amorphous SiO2 with 4.1 OH/nm², band of the antisymmetric Si-O stretch of O bonded to two Si (one mode per cell) at the reacting site before the step O-H* + O-Si(nPr)Cl2* → (O)2Si(nPr)Cl* + HCl (earlier: Si(nPr)Cl3 binds at O-H and loses Cl as HCl), cell covering 1.5 square nanometres; DFT-PBEsol (remark: not checked against measurements; one small patch, and a learned potential made the glass); infrared intensity per cell for polarization perpendicular to the surface: 160 km/mol
β-Si3N4(0001) with 6.0 NH2 and 6.0 NH per nm², band of the skeletal bend at C bonded to three C and Ru (2 modes per cell) at the reacting site after the step Ru(dmbd)(CO)3 → Ru(dmbd)(CO)2* + CO (dmbd = 2,3-dimethylbutadiene), 1.5 nm² cell; rev-vdW-DF2 (remark: not checked against measurements; the product may have lower forms); infrared intensity per cell for polarization perpendicular to the surface: 0.2 km/mol
hydroxyl-covered α-Al2O3(1-102) with terminal OH at 4.1/nm² and bridge-bonded OH at 4.1/nm², band of the bend of OH bonded to three Al (the highest in wavenumber of 4 such; 2 modes per cell) at the reacting site after the step O-H* + SiMe3(NMe2) → O-SiMe3* + HNMe2, cell covering 1.2 square nanometres; DFT-PBEsol (remark: not checked against measurements; the product may have lower forms); infrared intensity per cell for polarization perpendicular to the surface: 8.8 km/mol
(110)-oriented silicon with hydrogen surface termination outside the reaction site, band of the bend of SiH bonded to three Si (4 modes per cell) at the reacting site before the step Br* + H* → HBr(g) (at two bonded surface atoms (Ge-Br and Ge-H)), cell covering 1.3 square nanometres; rev-vdW-DF2 (remark: not checked against measurements); infrared intensity per cell for polarization perpendicular to the surface: 2.0 km/mol
adsorbate-free Ru(0001), band of the antisymmetric deformation of CH3 bonded to N (2 modes per cell) at the reacting site after the step NMe2* → NMe* + CH3* (earlier: NMe2 is adsorbed alone), cell covering 1.0 square nanometres; rev-vdW-DF2 (remark: not checked against measurements; the product may have lower forms); infrared intensity per cell for polarization perpendicular to the surface: 0.0 km/mol
hydroxylated monoclinic HfO2(-111), with 2.3 terminal OH and 2.3 bridging OH per nm², band of the bend of CH bonded to two C and Ru (mixed with the C-C stretch of CH bonded to two C and Ru; the 3rd highest in wavenumber of 4 such; 3 modes per cell) at the reacting site after the step O-H* + Ru(EtCp)(dmpd) → O-Ru(EtCp)* + Hdmpd (dmpd = 2,4-dimethylpentadienyl), 1.3 nm² cell; rev-vdW-DF2 (remark: not checked against measurements; the product may have lower forms); infrared intensity per cell for polarization perpendicular to the surface: 3.5 km/mol